## Al(acac)Cl adsorbed on Al-terminated Ni2Al3(10-11), acac: acetylacetonate
rev-vdW-DF2 results
minimum Al-Al bond length between adsorbate and surface: 2.68 Å
minimum adsorbate–surface C–Al distance: 2.14 Å
minimum adsorbate–surface O–Al distance: 1.87 Å
maximum C–C bond distance in the adsorbate: 1.52 Å
maximum Al–O bond distance in the adsorbate: 1.90 Å
maximum C–O bond distance in the adsorbate: 1.50 Å